collision-limit rate theory on ωB97M-V//ωB97X-D3(BJ) gives the exchange reaction TaBr₅(g) + Al(CH₃)₂Cl(g) → TaBr₄Cl(g) + Al(CH₃)₂Br(g) (remark: not checked against measurements; no saddle was found, and the real rate may be far lower) a log10 of an upper bound on the fraction of collisions that lead to reaction at 100 °C in the high-pressure limit of -0.1, a log10 of an upper bound on the fraction of collisions that lead to reaction at 200 °C in the high-pressure limit of -0.1, a log10 of an upper bound on the fraction of collisions that lead to reaction at 300 °C in the high-pressure limit of -0.1 and a log10 of an upper bound on the fraction of collisions that lead to reaction at 400 °C in the high-pressure limit of -0.1.